CH4 adsorbed on As-S dimer-terminated GaAs(100)-(2×2), molecular adsorption, coverage 0.78 nm⁻²
functional: r2SCAN+rVV10
shortest nonbonded distance from adsorbate H to surface As: 3.25 Å
largest change in C-H bond length on adsorption: 0.003 Å